r²SCAN+rVV10 predicts that AlGa5N6 (space group R3, rhombohedral) (ε_biax = -1.6% in the (0001) plane) has an electron effective mass of 0.22 m_e.

revPBE gives PdAuSn2 (space group P-3m1) (-0.75% uniaxial strain along [0001]) an electronic density of states near the Fermi level (within about 0.2 eV) of 0.377 states/eV per atom and an average band velocity magnitude at EF of 9.202 10⁵ m/s.

PBE predicts that La2ZnTi3O10 (space group I-4m2) (+1% biaxial strain in the (001) plane) has a cell volume per atom of 12.7 Å³/atom.

PBEsol gives Ga5CuSe8 (space group P-42m, tetragonal) (-3.6% strain along [110], no Poisson relaxation) a mean nearest-neighbour distance of 2.400 Å, a shortest Se nearest-neighbour distance of 2.378 Å and a longest Se bond length in the first coordination shell of 2.478 Å.